First-principles data

Crystal, Space group, Method, Result
AlPO4, I-4, DFT-PBE, ΔE (vs. P3121 phase) -8.90 meV/atom
Pb2HgB2O6, "R-3m, No. 166", DFT-PBE, volume 14 Å³/atom